First-principles data

CHGNet 0.3.0 (machine-learned potential) run on Ga2AlAs3 (P3m1), (11-20) surface, 8.0 Å film finished: surface energy per unit area = 0.3 J/m²
SevenNet-l3i5 (machine-learned potential) run on CN₂Ti₃ (C2/m), (100) surface plane, 4.5 Å film finished: surface energy per unit area = 3.2 J/m²